Formula	Symmetry	Case	Method	Displacement d$_{max}$ of the most displaced host atom [angstrom]
trigonal tungsten ruthenium nitride WRuN$_{2}$	P3m1	neutral nitrogen self-interstitial, cell size N$_{atoms}$ = 32	DFT-PBE	0.502
rhombohedral arsenic	-	neutral arsenic self-interstitial, cell size N$_{atoms}$ = 32	DFT-PBE	1.417
trigonal indium gallium aluminum phosphide InGaAlP$_{3}$	P3m1	neutral aluminum self-interstitial, cell size N$_{atoms}$ = 24	DFT-PBEsol	2.459
monoclinic intermetallic NiTi	P2$_{1}$/m	neutral boron interstitial, biaxial ε$_{∥}$ = -1.5% on (010), 24 atoms/cell	DFT-PBE	0.352
Zr3TiO8	I-42m	neutral O vacancy (4-fold site), 24-atom cell	DFT-PBEsol	0.235
trigonal Ge$_{5}$C	P3m1	neutral helium interstitial, cell size N$_{atoms}$ = 24	DFT-r2SCAN	0.070
kyanite (Al$_{2}$SiO$_{5}$)	P$\bar{1}$	neutral vacancy on the oxygen sublattice (site 9 of 10), cell size N$_{atoms}$ = 32	DFT-r2SCAN	0.210
InGaAl2N4	Pm	neutral O interstitial, 32-atom cell	DFT-PBE	0.637
tetragonal PbGeSi$_{14}$	P$\bar{4}$2m	neutral germanium self-interstitial, cell size N$_{atoms}$ = 32	DFT-PBEsol	1.131
CoNi2S4	I41/amd	neutral Co interstitial, 28-atom cell	DFT-PBEsol	0.278
rhombohedral ordered Mg$_{0.5}$Zn$_{0.5}$O	R3m	neutral oxygen self-interstitial, cell size N$_{atoms}$ = 28	DFT-r2SCAN	0.783
trigonal yttrium scandium nitride YScN$_{2}$	P3m1	neutral nitrogen self-interstitial, cell size N$_{atoms}$ = 36	DFT-PBEsol	0.584
monoclinic hafnium titanium vanadium oxide HfTi$_{2}$VO$_{8}$	P2/m	neutral oxygen self-interstitial, cell size N$_{atoms}$ = 24	DFT-PBEsol	0.808
ScSb3Se4Te2	Cm	neutral H interstitial, 30-atom cell	r2SCAN+D3(BJ)	0.212
NbTi3Si3Ge	Pm	neutral H interstitial, 32-atom cell	DFT-PBEsol	0.508
α-cristobalite silica	P4$_{1}$2$_{1}$2	neutral oxygen self-interstitial, cell size N$_{atoms}$ = 24	DFT-PBE	0.860
monoclinic ordered In$_{0.6}$Al$_{0.4}$P	Cm	neutral oxygen interstitial, cell size N$_{atoms}$ = 30	DFT-PBE	0.417
trigonal HfZrS$_{3}$Se	P3m1	neutral zirconium self-interstitial, cell size N$_{atoms}$ = 24	PBE+D3(BJ)	2.698
tetragonal molybdenum boride Mo$_{3}$B$_{2}$	P4/mbm	neutral boron self-interstitial, cell size N$_{atoms}$ = 30	DFT-r2SCAN	0.375
Mg4PbP2As2	P4/mmm	neutral F interstitial, 36-atom cell	DFT-r2SCAN	0.124
rhombohedral intermetallic MgAg	R$\bar{3}$m	neutral oxygen interstitial, cell size N$_{atoms}$ = 32	DFT (LDA)	0.179
GaAlN2	Pmc21	neutral H interstitial, 32-atom cell	DFT-PBEsol	0.043
α-VSO$_{5}$	P4/n	neutral hydrogen interstitial, cell size N$_{atoms}$ = 28	DFT-r2SCAN	0.251
monoclinic Pb$_{4}$SnSe$_{2}$Te$_{3}$	Cm	neutral helium interstitial, cell size N$_{atoms}$ = 30	DFT-r2SCAN	0.116
In2GaAlO6	P-6m2	neutral Al interstitial, 30-atom cell	DFT-PBE	2.040
Co3NiSi8	I4/mmm	neutral C interstitial, 24-atom cell	DFT-PBE	1.236
tetragonal ditantalum silicide	I4/mcm	neutral nitrogen interstitial, cell size N$_{atoms}$ = 24	DFT-r2SCAN	0.080
PtNiCuAl3	P4mm	neutral Al-on-Ni antisite, 24-atom cell	DFT-r2SCAN	0.267
monoclinic ordered Sn$_{0.2}$Si$_{0.8}$C	Cm	neutral fluorine interstitial, cell size N$_{atoms}$ = 30	DFT-PBEsol	0.136
vacancy-ordered double perovskite cesium hexachlorostannate	-	neutral hydrogen interstitial, cell size N$_{atoms}$ = 36	DFT-PBE	0.797
MoN	P63/mmc	neutral B interstitial, 32-atom cell	DFT-r2SCAN	0.272
orthorhombic Si$_{4}$CGe$_{3}$	Amm2	neutral hydrogen interstitial, cell size N$_{atoms}$ = 32	DFT-PBEsol	1.488